DFT results

r²SCAN with semicore states predicts that an O atom (bonded to 2 Ga and 1 Zn at 1.82 to 1.94 Å) in a-InGaZnO4 (low density, 5.53 g/cc) (undefected host, quenched structure no. 8) (remark: such values missed their lab check; a learned potential made the glass) has a ¹⁷O quadrupolar coupling constant C_Q of 5.22 MHz.